Formula	Case	Method	Remark	Quadrupole coupling C_Q of ²H [MHz]	Field-gradient asymmetry η
amorphous InGaZnO4 of low density (4.75 g/cm³)	H atom (neighbours Ga at 1.59 Å (which has 3 O), Ga at 2.18 Å (4 O), In at 2.37 Å (5 O); nearest O at 2.50 and 2.73 Å) at an O vacancy holding one H (charge -1; as H on metal; the missing O was bonded to 1 In, 2 Ga and 1 Zn; nearest metals Ga at 1.9 Å, Ga at 2.2 Å, In at 2.3 Å, Ga at 2.9 Å and Zn at 3.0 Å)	DFT (r2SCAN)	such values missed their lab check, which had only other elements; a learned potential made the glass; metals trap two of the electrons, and in HSE06 such forms are almost never as stable as charge +1	0.075	0.23